According to r²SCAN with half a core hole, an O atom (neighbours Zn at 1.99 Å (which has 4 O), In at 2.01 Å (5 O), In at 2.18 Å (6 O); 3.32 Å from the defect) at an O vacancy (charge 0; the missing O was bonded to 1 In and 3 Zn; nearest metals Zn at 1.6 Å, In at 1.7 Å, Zn at 1.8 Å, Zn at 2.8 Å and Zn at 3.3 Å) in amorphous-phase InGaZnO4 (remark: such values missed their lab check; a learned potential made the glass; includes a lasting rearrangement of the glass) has a defect-induced shift of the same atom's O K-edge onset of -0.66 eV and an O K-edge XAS centroid shift vs. the same atom in the defect-free structure of 0.03 eV.